{"compound": "CaScTiPt2", "space_group": "I-4m2", "method": "HSE06", "bulk modulus B [GPa]": 107}
{"compound": "Mg2Pd3Sb", "space_group": "P-3m1", "system": "+1.2% biaxial strain in the (0001) plane", "method": "HSE06", "D(E) averaged from about 0.2 eV below to about 0.2 eV above EF [states/eV per atom]": 0.302, "mean in-plane stress σ∥ (positive = tensile) [GPa]": 2.254}
{"compound": "Zr2CO", "space_group": "R-3m", "system": "under 6 GPa", "method": "r2SCAN", "D(E) averaged from about 0.2 eV below to about 0.2 eV above EF [states/eV per atom]": 0.276, "Fermi velocity averaged over the Fermi surface [10⁵ m/s]": 6.854, "intraband plasma frequency ωp (isotropic average) [eV]": 6.046, "basal-plane Drude plasma energy ħω_p [eV]": 6.916, "Drude plasma energy ħω_p along the c axis [eV]": 3.743, "mean ρ0 × λ over crystal directions [10⁻¹⁶ Ω m²]": 11.75}
{"compound": "Nb4Mn", "space_group": "I4/m", "system": "(001) biaxial strain, ε = +3%", "method": "HSE06", "theoretical bandgap [eV]": 0.00}
{"compound": "HfCu2In", "space_group": "Fm-3m", "method": "WC", "D(E) averaged from about 0.2 eV below to about 0.2 eV above EF [states/eV per atom]": 0.329, "Fermi velocity averaged over the Fermi surface [10⁵ m/s]": 7.193}
{"compound": "ordered In0.4Al0.4Ga0.2Sb0.8As0.2", "space_group": "Imm2", "method": "SevenNet-l3i5 (machine-learned potential)", "θD from the mean sound velocity [K]": 198.6}
{"compound": "HfSn2S5Se", "space_group": "P3m1", "method": "rVV10", "me* [mₑ]": 0.52}
{"compound": "LiNbO3-type zinc metagermanate", "method": "LDA", "volume [Å³/atom]": 9.3}
{"compound": "ordered In0.75Al0.25P0.25As0.75", "space_group": "R3m", "system": "uniaxial [1-100] strain of +3%", "method": "r2SCAN", "energy difference ΔE with respect to the unstrained lattice [meV/atom]": 6.503, "uniaxial stress (+ tensile, − compressive) [GPa]": 2.656}
{"compound": "tetragonal copper cadmium germanium selenide", "system": "uniaxial [100] strain of +1.6%", "method": "PET-OMat-S+D3(BJ) (machine-learned potential)", "volume [Å³/atom]": 22.9}
{"compound": "W3VC4", "space_group": "Pmm2", "method": "PET-OMat-S (machine-learned potential)", "ΔEf [eV atom⁻¹]": -0.20}
{"compound": "CaMg2Y3Te3Se3", "space_group": "Cm", "method": "PBEsol", "ΔEf [eV atom⁻¹]": -1.40}